According to PBEsol, ZrCu₃ [P6₃/mmc] has a mean atomic volume of 14.2 Å3/atom.

According to PBEsol, V substituting for Mo in a sheet of MgTeMoO6 (1 in 4) has a net spin magnetisation per cell of 1 μB and a highest spin moment of any atom of 0.217 μB.

According to HSE06, a Sn_Cu center (site 3 of 3) in η2-AlCu (1 in 15) has a density of states within about 0.4 eV of the Fermi energy of 0.212 states/eV per atom.

At the HISS level, a (001) film of TiTaSn (about 7 Å thick) shows a work function of 4.24 eV.

According to r2SCAN, Pb substituting for In (3-fold site) in Ba3In5 [P63/mmc] (1 in 20) has an energy of substitution of -0.26 eV.

At the HISS level, P substituting for C (next to 1 H) in ZnC4H2O4 [C2/c] (12.5% P) shows a calculated HOMO-LUMO energy gap ΔEHL of 2.596 eV, a net spin magnetisation per cell of 1 μB and a highest spin moment of any atom of 0.173 μB.

At the PBEsol level, MgZn₂N₂(101̄1) [P3̄m1] (10.2 Å film) shows an ionization potential of 3.84 eV.

According to r2SCAN, Ti3Ru [Cmcm] has an a-axis lattice constant of 6.457 Å, a lattice constant b of 8.968 Å, a length of lattice vector c of 4.307 Å, a crystallographic density Dx of 6.516 g/cm3, an avg. NN distance rNN of 2.641 Å and a shortest interatomic distance of 2.627 Å.

According to HSEsol, In substituting for Al (3-fold site) in YAl3C3 [P63/mmc] (1 in 18) has a calculated largest energy gap near the Fermi level of 0.621 eV and a calculated HOMO-LUMO energy gap ΔEHL of 0.621 eV.

According to PBEsol, HfNiSi₂ [P4/nmm] has a density of states within about 0.2 eV of the Fermi energy of 0.578 states/eV per atom, a Hill shear modulus of 94.49 GPa, an E_VRH of 234.2 GPa, an elastic constant C11 of 258.8 GPa, an elastic constant C12 of 100.3 GPa and an elastic constant C13 of 107.2 GPa.

At the MACE-MPA-0 (machine-learned potential) level, a Ga_Si× center (4-fold site) in Ba₂GaAl₄Si₃ [P4̄m2] (40-atom cell, from the pure elements) shows an E_form of -0.45 eV.

At the LDA level, a freestanding sheet of α-tin monoxide [P4/nmm] (3 layers) shows an ionization potential of 4.56 eV. When SnO (P4/nmm) is measured, the ionisation energy is 4.65 eV (film, p-type, measured in air, photoelectron spectroscopy in air).